First-principles data

At the HSE06 ΔSCF on r²SCAN geometries level, a metal with a share of the trapped electrons at an O vacancy holding one H (charge -1; with two electrons trapped on metals) in a-InGaZnO₄ (remark: not checked against measurements; a learned potential made the glass; without the cell's charged background, about 0.2 eV higher per unit of positive charge; some sites may ionize in a larger cell; some sites include a lasting rearrangement of the glass; most sites are probably less stable than at charge +1) shows a Zn 2p core-level shift (CLS) averaged over 19 Zn sites and referenced to the mean Zn binding energy in the defect-free film of -0.10 eV, a minimum Zn 2p core-level binding-energy shift over 19 Zn sites (relative to the Zn mean in the defect-free film) of -0.58 eV, a ΔBE(Zn 2p) relative to the Zn mean in the defect-free film (max of 19 Zn sites) of 0.47 eV, a relative Zn 2p binding energy (Zn mean in the defect-free film set to zero), mean across the 3 sites with 2 O + 1 H coordination of 0.33 eV, a mean Zn 2p core-level binding-energy shift over the 12 sites bonded to 3 O (relative to the Zn mean in the defect-free film) of -0.19 eV and a mean Zn 2p core-level binding-energy shift over the 3 sites bonded to 4 O (relative to the Zn mean in the defect-free film) of -0.30 eV.